formula	space group	system	method	remark	result
bare Ru(0001) slab	-	Cl atom (in AlCl2; bonded to Al) of reacted AlCl3 (split into AlCl2 (on Ru) and Cl (on Ru)), coverage = 0.99/nm2	r2SCAN on r2SCAN+rVV10 geometries	other products may be lower	Bader atomic charge q(Cl) in the electronic ground state -0.80 e; Bader atomic charge q(Cl) in the core-hole final state, hole charge counted -0.05 e; change in adsorbate Bader electron population from the ground state to the core-hole state (overestimates electron transfer) 0.67
α-cristobalite SiO2(101) with 4.9 single silanols per nm²	-	Cl atom (in AlCl; bonded to Al) of reacted AlCl (turned into AlClHO (with OH from the slab, on O and Si)), coverage 0.61 per nm²	r2SCAN on r2SCAN+rVV10 geometries	other products may be lower	Bader atomic charge q(Cl) in the electronic ground state -0.81 e; Bader atomic charge q(Cl) in the core-hole final state, hole charge counted 0.02 e; change in adsorbate Bader electron population from the ground state to the core-hole state (overestimates electron transfer) 0.24
(2×1)-reconstructed Si(100) surface with each dimer atom capped by one H	-	Cl atom (in AlCl2; bonded to Al; one of 2 alike) of the adsorbed product of the step Si-H* + AlCl3 → Si-AlCl2* + HCl, coverage = 0.85/nm2	r2SCAN on r2SCAN+rVV10 geometries	the product may have lower forms	Bader atomic charge q(Cl) in the electronic ground state -0.80 e; Bader atomic charge q(Cl) in the core-hole final state, hole charge counted 0.01 e; change in adsorbate Bader electron population from the ground state to the core-hole state (overestimates electron transfer) 0.36
Mo(110) with one threefold-site O atom per two top-layer Mo atoms (2×1 periodicity)	-	Cl atom (in Cl3Hf; bonded to Hf, and to 2 Mo of the surface) of the adsorbed product of the step HfCl4 → HfCl3* + Cl*, coverage = 0.89/nm2	r2SCAN on r2SCAN+rVV10 geometries	the product may have lower forms	Bader atomic charge q(Cl) in the electronic ground state -0.64 e; Bader atomic charge q(Cl) in the core-hole final state, hole charge counted -0.04 e; change in adsorbate Bader electron population from the ground state to the core-hole state (overestimates electron transfer) 0.53
hydroxylated (-111) surface of monoclinic HfO<sub>2</sub> with 2.3 terminal and 2.3 bridging OH groups per nm²	-	Cl atom (bonded to Cl; accepting an H bond from O) of intact adsorbed Cl2, coverage = 0.76/nm2	r2SCAN on r2SCAN+rVV10 geometries	-	Bader atomic charge q(Cl) in the electronic ground state -0.16 e
pristine am-InGaZnO<sub>4</sub> surface	-	Cl atom (in a molecule with no bond to the surface; bonded to 2 F) of intact adsorbed ClF3, coverage = 0.86/nm2	r2SCAN on r2SCAN+rVV10 geometries	one small patch, and a learned potential made the glass; partly dissociated, with a bond stretched by over 18%; at best metastable, as a reacted form is lower; less sure, as electrons probably drifted into a level that the hole pulls down; a charge-transfer final state, so the main line may lie higher	Bader atomic charge q(Cl) in the core-hole final state, hole charge counted 1.11 e; change in adsorbate Bader electron population from the ground state to the core-hole state (overestimates electron transfer) 0.63
bare (0001) surface of α-Al<sub>2</sub>O<sub>3</sub>	-	Cl atom (bonded to Zr, and to Al of the surface; Cl-Zr 2.58 Å, Cl-surface Al 2.29 Å) of intact adsorbed ZrCl4, coverage = 0.73/nm2	r2SCAN on r2SCAN+rVV10 geometries	-	Bader atomic charge q(Cl) in the electronic ground state -0.73 e; Bader atomic charge q(Cl) in the core-hole final state, hole charge counted 0.02 e; change in adsorbate Bader electron population from the ground state to the core-hole state (overestimates electron transfer) 0.20
Ir	Fm-3m	vacancy-trapped chlorine, Cl at a site neighboring 9 Ir	r2SCAN	-	partial charge on chlorine from Bader analysis -0.28 e; V<sub>Bader</sub>(Cl) 12.7 Å3
bare Cu(111) slab	-	Cl atom (in Cl4Mo; bonded to Mo, and to 2 Cu of the surface; one of 2 alike) of the adsorbed product of the step MoCl5 → MoCl4* + Cl*, coverage = 1.14/nm2	r2SCAN on r2SCAN+rVV10 geometries	the product may have lower forms	Bader atomic charge q(Cl) in the electronic ground state -0.58 e; Bader atomic charge q(Cl) in the core-hole final state, hole charge counted -0.04 e; change in adsorbate Bader electron population from the ground state to the core-hole state (overestimates electron transfer) 0.62